DFT results

[r2SCAN meta-GGA] ordered Cs0.5K0.5F (space group P4/mmm) (remark: doubtful): hole mass (harmonic mean over directions) = 1.589 m_e
[PET-OMat-S (machine-learned potential)] Ge2BiSbTe5 (space group Cm): energy of formation = -0.1 eV per atom